Simulation summary

a-InGaZnO4 (low density, 5.53 g/cc), Zn atom (bonded to 4 O; 2.80 Å from the defect) at an O vacancy holding two H (charge 0; as two H on metals; the missing O was bonded to 4 In; nearest metals In at 2.1 Å, In at 2.3 Å, In at 2.3 Å, In at 2.5 Å and Zn at 3.5 Å)
functional: r²SCAN
remark: not checked against measurements; a learned potential made the glass; the structure isn't a minimum in HSE06; with the core hole its sign may differ
Zn 1s XPS binding energy shift (initial-state approximation) referenced to the mean of all Zn sites in the defect-free film: 0.14 eV
initial-state chemical shift of the Zn 1s XPS binding energy from the same atom's defect-free value: 0.12 eV